We ran hybrid DFT (HSE06) on hexagonal nickel boride (Ni$_2$B) (P6$_3$/mmc) (lattice parameters set to Pt$_2$B values) (remark: without LO-TO splitting) and found that its highest-frequency Γ mode without LO–TO splitting is 484 cm-1.

When rhombohedral cesium rubidium platinum hydride (CsRbPtH$_2$) (R3m) is calculated with DFT (LDA) (remark: without LO-TO splitting), the highest-frequency Γ mode without LO–TO splitting is 2060 cm-1.

We ran PET-OMat-S (machine-learned potential) on monoclinic niobium phosphide (NbP$_2$) (C2/m) (uniaxial strain ε = +2.4% along [010]) (remark: without LO-TO splitting) and found that its highest-frequency Γ mode without LO–TO splitting is 395 cm-1.

When rhombohedral platinum selenide (PtSe) (R3m) (+3% biaxial strain parallel to (0001)) is calculated with DFT (r2SCAN) (remark: without LO-TO splitting), the highest-frequency Γ mode without LO–TO splitting is 213 cm-1.